At the MACE-MPA-0 (machine-learned potential) level, ordered AgInTe1.5Se0.5 (space group Fmm2, orthorhombic) shows a transverse speed of sound in a polycrystal of 1.420 km/s and an elastic Debye temperature of 147.7 K.

At the PBEsol level, K4IBr2Cl (space group I4/mmm) shows a transverse speed of sound in a polycrystal of 1.702 km/s and an elastic Debye temperature of 178.7 K.

According to EAM (force field), Co2Ni2Cu3Pd (space group Pmm2, orthorhombic) has a transverse speed of sound in a polycrystal of 2.381 km/s and an elastic Debye temperature of 348.1 K.

At the PBE level, Y3GaO6 (space group R3, rhombohedral) shows a transverse speed of sound in a polycrystal of 3.286 km/s and an elastic Debye temperature of 460.9 K.

According to MACE-MPA-0 (machine-learned potential), ordered Mg0.5Zn0.5Ga2O4 (space group F-43m, cubic) has a transverse speed of sound in a polycrystal of 3.637 km/s and an elastic Debye temperature of 548.1 K.

According to Stillinger-Weber (force field), Cd12Se9Te2S (space group Cm, monoclinic) has a transverse speed of sound in a polycrystal of 2.269 km/s and an elastic Debye temperature of 246.1 K.

At the PET-OMAD-S (machine-learned potential) level, ordered Sn0.75Si0.25S2 (space group C2, monoclinic) shows a transverse speed of sound in a polycrystal of 1.571 km/s and an elastic Debye temperature of 174.8 K.

At the PBEsol level, NaSbO2 (space group C2/c, monoclinic) shows a transverse speed of sound in a polycrystal of 2.193 km/s and an elastic Debye temperature of 293.5 K.